[r²SCAN] Hf4C2O in C2/m: Drude plasma energy ħΩ_p = 3.43 eV, root-mean-square Fermi velocity = 4.27 ×10⁵ m/s, product of resistivity and mean free path = 19.5 ×10⁻¹⁶ Ω m², ω_p,min = 2.61 eV, max. plasma freq. = 3.92 eV, ρλ product along the best axis = 15.0 ×10⁻¹⁶ Ω m²